Computed values

Li7AgAuN3 (space group R3m)
functional: revPBE+D3
m_h* (harmonic average over directions): 1.522 m₀

InGaAl10As12 (space group Amm2)
functional: r2SCAN+rVV10
m_h* (harmonic average over directions): 0.264 m₀

ordered InTe0.5Se0.5 (space group P63mc), 2D sheet, 1 layer
functional: LDA+SOC
m_h* (harmonic average over directions): 0.168 m₀

ZnIn2Te2Se2 (space group Fmm2)
functional: PBE+D3(BJ)
m_h* (harmonic average over directions): 0.151 m₀
E_mix (ref. ZnIn2Se4 and ZnIn2Te4, both I-42m): 12.04 meV/atom

CdHg3Sb4S8Cl4 (space group Pm)
functional: DFT-PBE
m_h* (harmonic average over directions): 1.553 m₀
E_mix (ref. CdSbS2Cl and HgSbS2Cl, both Pnma): 2.003 meV/atom

KLaTi2O6 (space group I-42m)
functional: DFT-PBEsol
remark: doubtful
m_h* (harmonic average over directions): 1.159 m₀

Si3GeAs4O2 (space group P1)
functional: DFT-PBEsol
m_h* (harmonic average over directions): 0.537 m₀
E_mix (ref. Si2As2O and Ge2As2O, both Cmc21): -2.231 meV/atom

ZnInGaTe4 (space group I-4)
functional: DFT (LDA)
m_h* (harmonic average over directions): 0.169 m₀

SnGe5C6 (space group Cm)
functional: SCAN
m_h* (harmonic average over directions): 0.347 m₀

ZrSnS4 (space group P2/m)
functional: DFT (r2SCAN)
remark: doubtful: the gap is so narrow that the bands may be inverted
m_h* (harmonic average over directions): 0.640 m₀

Sn2PtS3Se3 (space group Cm)
functional: rVV10
m_h* (harmonic average over directions): 0.369 m₀

GaBAl6N8 (space group Pm)
functional: PBEsol+D3(BJ)
m_h* (harmonic average over directions): 0.833 m₀

HfZrSiGeO8 (space group I-4m2)
functional: DFT-PBE
m_h* (harmonic average over directions): 2.905 m₀
E_mix (ref. HfZrSi2O8 and HfZrGe2O8, both I-4m2): 5.787 meV/atom

K3TaNb2O9 (space group Amm2)
functional: DFT (r2SCAN)
remark: doubtful
m_h* (harmonic average over directions): 1.507 m₀

ordered Zr0.5Ti0.5O2 (space group I41/a)
functional: DFT-PBE
m_h* (harmonic average over directions): 1.701 m₀

In5GaSe5S (space group Cm), 2D sheet, 2 layers
functional: PBE+D3(BJ)
m_h* (harmonic average over directions): 2.358 m₀

Zn3SeTe2 (space group P3m1)
functional: PBE+SOC
m_h* (harmonic average over directions): 0.142 m₀

CaH2GeO4 (space group I-42d)
functional: LAK
m_h* (harmonic average over directions): 2.826 m₀

Li4AlGa3O8 (space group C2)
functional: DFT (LDA)
remark: doubtful
m_h* (harmonic average over directions): 2.320 m₀

InGaAlAs3 (space group Cm)
functional: DFT-PBEsol
remark: doubtful: the gap is so narrow that the bands may be inverted
m_h* (harmonic average over directions): 0.059 m₀

SnSi2GeO8 (space group P1)
functional: r2SCAN+D3(BJ)
remark: doubtful
m_h* (harmonic average over directions): 3.284 m₀

Y2Sc6AlGaN10 (space group P1)
functional: DFT-PBEsol
remark: doubtful: the gap is so narrow that the bands may be inverted
m_h* (harmonic average over directions): 0.464 m₀

Zr3TiCo4Sb4 (space group P-43m)
functional: DFT (r2SCAN)
m_h* (harmonic average over directions): 1.290 m₀
E_mix (ref. TiCoSb and ZrCoSb, both F-43m): 13.31 meV/atom

WMoSSe3 (space group Cm)
functional: optB88-vdW
m_h* (harmonic average over directions): 0.905 m₀

Sr2MnSnO6 (space group P-3m1)
functional: AM05+U
m_h* (harmonic average over directions): 1.787 m₀
largest local spin magnetic moment μ_spin: 3.121 Bohr magnetons

CsRb3Li2In2Cl12 (space group R3m)
functional: DFT (r2SCAN)
m_h* (harmonic average over directions): 1.610 m₀
E_mix (ref. Cs2LiInCl6 and Rb2LiInCl6, both R-3m): 1.052 meV/atom

rhombohedral Bi2Se3 (space group R-3m), sheet, 3 layers
functional: PBE+D3(BJ)
remark: doubtful
m_h* (harmonic average over directions): 1.938 m₀

Y2Sc2InN5 (space group I4mm)
functional: DFT-PBE
remark: doubtful: the gap is so narrow that the bands may be inverted
m_h* (harmonic average over directions): 0.383 m₀

Pb3CdSeSTe2 (space group P1)
functional: DFT-PBEsol
m_h* (harmonic average over directions): 0.238 m₀
E_mix (ref. Pb3CdSe2Te2 and Pb3CdS2Te2, both R-3m): 1.827 meV/atom

ordered Sc0.8In0.2N (space group C2/m)
functional: DFT (r2SCAN)
m_h* (harmonic average over directions): 0.530 m₀

Cs3LaLu2S6 (space group C2/m)
functional: PBE+D3(BJ)
m_h* (harmonic average over directions): 0.560 m₀

B3 beryllium selenide
functional: PBEsol+D3
m_h* (harmonic average over directions): 0.340 m₀